{"formula": "melt-quenched amorphous InGaZnO4 (quench rate 270 K/ps)", "case": "In atom (neighbours O at 2.01, 2.06, 2.14, 2.26, 2.36 and 2.51 Å; nearest metal Ga at 3.01 Å; 5.23 Å from the defect) at an O vacancy (charge +1; the missing O was bonded to 2 Ga and 1 Zn; nearest metals Ga at 1.8 Å, Ga at 2.0 Å, Zn at 2.5 Å, Zn at 3.1 Å and In at 3.3 Å)", "xc": "HSE06 on r2SCAN geometries", "remark": "a learned potential made the glass; this form is never the stable one in HSE06", "s-like net spin within the atom's PAW radius [electrons]": 0.001, "p-orbital spin population in the atom's PAW sphere [electrons]": 0.001, "d-orbital spin population in the atom's PAW sphere [electrons]": 0.000}
{"formula": "1T-HfS2", "sg": "P-3m1", "case": "Sn on Hf's site, in the growth that favours it most, with chemical potentials relative to the elements of -0.52 eV for Sn and -4.37 eV for Hf", "xc": "r2SCAN+rVV10 with HSE06 band edges", "remark": "not checked against measurements", "defect formation energy of the 0 charge state for EF at the valence band edge [eV]": 0.51, "defect formation energy of the -1 charge state for EF at the valence band edge [eV]": 2.02, "defect formation energy of the -2 charge state for EF at the valence band edge [eV]": 3.65, "formation energy for EF in the middle of the band gap [eV]": 0.51}